We ran rev-vdW-DF2 on Al(CH3CH(CH2)CH3)F2 adsorbed on Al-terminated RuAl(100) (remark: this method missed its lab check on binding energies) and found that its harmonic free energy of adsorption at 10 Pa (200 °C) is -1.16 eV, its harmonic free energy of adsorption at 10 Pa (300 °C) is -0.87 eV and its harmonic free energy of adsorption at 10 Pa (400 °C) is -0.59 eV.

We ran HSE06-D3(BJ)//r2SCAN+rVV10 on the reaction O-H* + Hf(MeCp)2Me2 → O-Hf(MeCp)2Me* + CH4 (Hf(MeCp)2Me2 = dimethylbis(methylcyclopentadienyl)hafnium) at a full inhibitor layer of acetic acid (bound by AcOH + OH* → C2H3O2* + H2O; 3.4 per nm²) on a-SiO2 with an OH site density of 4.1 sites/nm² (1.45 nm² cell) (remark: not checked against measurements; a spectator ligand has slipped on or left its metal; one patch of a glass that a learned potential made; the slab has a lower form) and found that its reaction energy (from the separated reactants to the adsorbed products) is 0.28 eV.

When La-doped wurtzite GaN with La on 8.33% of cation sites ((0001) film at 0% biaxial strain, one quasi-random Ga44La4N48 cell) is calculated with r2SCAN+rVV10 (remark: not checked against measurements), the longitudinal sound speed along c at open circuit is 7.46 km/s.

When Ti solute atom at an In lattice site near the I1 SF on (0001) of hexagonal InN [#186] (charge +1) is calculated with PBEsol on r2SCAN geometries (remark: not checked against measurements), the segregation energy (on the site nearest the fault plane, negative if bound, from the side of the polar fault on which the guest's energy is lower) is 0.049 eV and the segregation energy (on the lowest site near the fault, negative if bound, from the side of the polar fault on which the guest's energy is lower) is 0.008 eV.

We ran LAK on r2SCAN geometries on an In atom (bonded to 4 O and 1 H; to 4 O without the defect; 1.99 Å from the defect) at interstitial H (charge -1; as H on metal; nearest metals In at 1.8 Å, In at 2.0 Å, In at 2.8 Å, In at 3.2 Å and In at 3.3 Å) in am-In2O3 (remark: such values missed their lab check, which had only other elements; a learned potential made the glass; usually not the lowest form at this charge) and found that its quadrupole coupling C_Q of ¹¹⁵In is 167 MHz.

When a substitutional I atom in the top layer of Rh(100) (I relaxes off the site) is calculated with rev-vdW-DF2 (remark: this method missed its lab check on pure metals; metastable, as the impurity lies lower away from the site), the substitution energy (I taken from gaseous HI minus ½ H2, Rh returned to solid Rh) is -1.83 eV and the segregation energy (from the like site 3.7 Å deep, negative if this site is favored) is -4.03 eV.

We ran HSE06 on r2SCAN geometries on an O atom (bonded to 1 In and 2 Ga at 1.85 to 2.18 Å) in low-density non-crystalline InGaZnO4 (mass density 5.24 g/cm³) (defect-free, quenched sample 4) (remark: such values missed their lab check; a learned potential made the glass) and found that its quadrupole coupling C_Q of ¹⁷O is 6.43 MHz.

When SiMeCl3 adsorbed on amorphous Al2O3 with 7.2 OH per nm² (coverage 0.90 per nm², intact) is calculated with r2SCAN+rVV10 (remark: one small patch, and a learned potential made the glass; the surface is metastable, as it has a lower form; at best metastable, as a reacted form is lower in r2SCAN+rVV10; a bond of the surface opens), the deformation energy of the surface is 0.65 eV, the deformation energy of the adsorbate is 2.58 eV, the interaction energy of the deformed adsorbate and surface is -4.07 eV and the nonlocal dispersion term of the adsorption energy is -0.43 eV.

We ran r2SCAN+rVV10//rev-vdW-DF2 on Me-amd adsorbed on Si-terminated CoSi2(111) (Me-amd: N,N'-dimethylacetamidinate) (remark: the same calculation in rev-vdW-DF2 missed its lab check) and found that its formation energy (against CH4(g), NH3(g) and H2(g)) is 3.33 eV.

We ran ωB97X-D3(BJ) on gaseous RuCpEt(CO)⁺ (doublet, cation of: carbonyl(cyclopentadienyl)(ethyl)ruthenium) and found that its Hirshfeld charge on the Ru atom is 0.46 e, its Hirshfeld charge on the cyclopentadienyl ligand is 0.30 e, its Hirshfeld charge on the ethyl ligand is 0.16 e, its Hirshfeld charge on the carbonyl ligand is 0.08 e, its Hirshfeld spin population on the Ru atom is 0.71 and its Hirshfeld spin population on the cyclopentadienyl ligand is 0.14.

We ran r2SCAN+rVV10 on a loss peak (mostly the O-H stretch of OH bonded to Hf) in the infrared difference spectrum (after less before, reacting groups only, field normal to the surface, 20 cm-1 line width) of the step O-H* + Hf(OMe)4 → O-Hf(OMe)3* + MeOH on hydroxylated m-HfO2(-111) with 2.3 terminal and 2.3 bridging OH groups per nm² (1.3 nm² cell) (remark: not checked against measurements; the product may have lower forms) and found that its infrared intensity lost (per cell, as that of one line of the same height) is 13 km/mol.

We ran r²SCAN on nitrogen at the phosphorus position adjacent to oxygen at the phosphorus position in InP (charge 0, Cs symmetry, local vibrational mode: the 2nd highest of 6) and found that its share of the mode's kinetic energy (on the defect's N) is 0.94 and its angle of the motion from a ⟨110⟩ direction (for the defect's N) is 2 degrees.

When oxygen interstitial in the subsurface region of tetragonal MoSi2(112) (Si-terminated) (the most weakly bound atom of an adsorbed layer of 4.8 O atoms/nm² (4 per cell), with the others left on the surface, most stable site up to 2.15 Å deep) is calculated with rev-vdW-DF2 (remark: this method missed its lab check on pure metals), the energy relative to O on the surface is 2.18 eV.

When the dissociative (e,2e) reaction of gas-phase CHF2CF2CH2F leading to neutral CHF2CF2CHF and the H⁺ ion (parent molecule: 1,1,2,2,3-pentafluoropropane) is calculated with CCSD(T)//ωB97X-D3(BJ), the thermochemical threshold energy at 0 K is 17.93 eV.

When CH3I adsorbed on Al/Ni-terminated NiAl(110) is calculated with rev-vdW-DF2, the shortest bond from adsorbate I to surface Ni is 2.66 Å, the longest C-H bond length within the adsorbate is 1.10 Å and the C-I bond length within the adsorbate is 2.19 Å.

We ran HSE06 on r2SCAN+rVV10 geometries on Ga-doped wurtzite Al0.67Sc0.33N with Ga on 16.7% of cation sites (stress-free, one quasi-random Al24Sc16Ga8N48 cell, lowest unconstrained path found for polarization reversal in 48 formula units) and found that its theoretical band gap (at the transition state) is 4.1 eV.

We ran DD-PBE0 on HSE06 geometries on iron at the tin position in tetragonal rutile SnO2 (charge -1, spin 5/2, about D2h symmetry, nucleus: Sn with 6 O at 2.05 to 2.07 Å, 4.76 Å from the atom with the most spin, mean of 4 alike) (remark: the isotropic part lacks core polarization) and found that its isotropic ¹¹⁹Sn hyperfine coupling a is 0.61 MHz and its axial ¹¹⁹Sn hyperfine coupling b (A∥ = a + 2b) is -0.25 MHz.

We ran r2SCAN with HSE06 band edges + a polaron self-interaction correction on interstitial phosphorus in ZnSe (in the growth that favours it most, with chemical potentials relative to the elements of 0 eV for P) (remark: a lower state may be missing; not checked against measurements) and found that its formation energy with Fermi level at valence band top (charge 0) is 3.41 eV and its formation energy with Fermi level in mid gap is 3.41 eV.

We ran harmonic transition-state theory on optB88-vdW//rev-vdW-DF2 on SiH2I2* → SiH2I* + I* on Si-precovered Ni/Si-terminated NiSi(111) (2.6 Si/nm²) (1.16 nm² cell) (remark: the same calculation in rev-vdW-DF2 missed its lab check on clean surfaces' barriers) and found that its log10 of the forward rate constant in s⁻¹ (200 °C) is 7.5, its log10 of the forward rate constant in s⁻¹ (300 °C) is 8.3, its log10 of the forward rate constant in s⁻¹ (400 °C) is 8.9, its log10 of the backward rate constant in s⁻¹ (300 °C, per site at unit coverages) is 0.7 and its log10 of the reaction probability per collision from the gas (300 °C) is -2.5.

When an O atom (bonded to 1 Ti at 1.87 Å and 2 Hf at 2.18 to 2.20 Å; 2.8 Å from the defect's centre; 2.1 Å into the amorphous HfO2 from the electrode's outer plane) at Cl on N's site (in the electrode's outer plane) in a stack of a-HfO2 between two TiN(001) contacts (5.2 extra O/nm²) is calculated with r²SCAN (remark: one small model of the interface; the stack has a lower, rebuilt form; includes a wider rearrangement of the stack; atoms move off their sites), the Bader charge of O (ground state) is -1.26 e and the gain of electrons on the atom with a core hole (in the bands within about 1 eV of the Fermi level) is 0.00.

We ran RPBE//r2SCAN+rVV10 on the reaction GeH4(g) + Cl* → H* + GeH3Cl(g) (exchange with a surface group; the two bonds swap partners) at a surface Ge atom next to Si on Cl-covered Si(001)-2×1 (2.36 nm² cell) (remark: not checked against measurements) and found that its adsorption energy before reaction (negative if bound) is 0.08 eV, its reaction energy (from the separated reactants to the separated products) is -0.15 eV, its reaction energy (from the separated reactants to the adsorbed products, before desorption) is 0.87 eV and its desorption energy of the gaseous product is -1.02 eV.

When substitutional sulfur adjacent to a vacancy in Si (charge +1, spin 1/2, about Cs symmetry, nucleus: Si with 4 Si at 2.35 to 2.36 Å, 3.83 Å from the atom with the most spin, mean of 2 alike) is calculated with r2SCAN on HSE06 geometries, the net spin on the atom (in its Voronoi cell) is 0.037 electrons.

When a W(110)/a-SiO2/W(110) MIM stack with an additional O areal density of 1.8 nm⁻² (interface 2) is calculated with r²SCAN (remark: one small model of the interface; the same calculation in HSE06 failed its lab check on electron barriers), the hole barrier from the Fermi level to the oxide's VBM is 3.79 eV.

When the isolated neutral N–Na diatomic system (lowest electronic state found, relative to the separate atoms) is calculated with scalar-relativistic Hartree-Fock (remark: not checked against measurements), the interaction energy (0.7 Å apart) is 75.29 eV, the interaction energy (0.8 Å apart) is 48.04 eV, the interaction energy (0.9 Å apart) is 32.28 eV, the interaction energy (1 Å apart) is 22.78 eV, the interaction energy (1.1 Å apart) is 16.58 eV and the interaction energy (1.2 Å apart) is 12.27 eV.